First-principles data

| formula | space group | functional | remark | result |
|---|---|---|---|---|
| Li2Mn(OH)6 | P31c | r²SCAN | the magnetic order is undecided | magnetic moment per atom 0.20 μB per atom |
| BaNiC2 | P4/nmm | HSE06 | - | calculated Eg 0.86 eV |
| Rb3CrF6 | Fm-3m, #225 | r²SCAN | - | μ_0M (r2SCAN) 0.19 T |
| CdIr3Sb3S5 | R3, #146 | r2SCAN+rVV10 | - | magnetic moment per atom 0.00 μB per atom |
| CaMg2CdS4 | Pmn2_1, #31 | HSE06 | - | magnetic moment per atom 0.00 μB per atom |
| Hf6CuGa2 | P-62m | r²SCAN | - | modulus of rigidity (G) 71 GPa; Young's modulus of elasticity 180 GPa |
| MoI3 (molybdenum triiodide) | R-3, #148 | r2SCAN+rVV10 | - | magnetic moment per atom 0.00 μB per atom |
| Ti2Co3Si | P6_3/mmc, #194 | r²SCAN | - | magnetic moment per atom 0.02 μB per atom |